Simulation summary

| Crystal | Space group | System | Functional | Seebeck coefficient at 900 K (doping 1e+18 per cm³) [μV/K] | Seebeck coefficient at 900 K (doping 1e+19 per cm³) [μV/K] | Seebeck coefficient at 900 K (doping 1e+20 per cm³) [μV/K] |
|---|---|---|---|---|---|---|
| ZnAl4O7 | C2/c, monoclinic | electron transport | r²SCAN + spin-orbit coupling | -524 | -328 | -148 |